DFT results

We ran AM05 on Ga replacing Au in tetragonal AuBa₂La [P4mm] (1 out of 8) and found that its near-Fermi-level density of states (DOS, window half-width ≈ 0.4 eV) is 1.187 states/eV per atom. When tetragonal Ge₄Pd₅Pt₄ [I4/m] is calculated with r2SCAN+SOC, the near-Fermi-level density of states (DOS, window half-width ≈ 0.4 eV) is 0.325 states/eV per atom.